Simulation summary

HfZrO4 (Pc), (Al_Zr + Ga_Hf) complex, -2 charge state, polar o-phase, Hf and Zr ordered on alternate (001) planes; r2SCAN (remark: such values missed their lab check, which had only other elements); ΔEB(Zr 3d) w.r.t. perfect bulk (initial-state approx., 1 atom, 3.0 Å from defect center) -0.24 eV; ΔEB(Zr 3d) w.r.t. perfect bulk (initial-state approx., 1 atom, 4.5 Å from defect center) -0.49 eV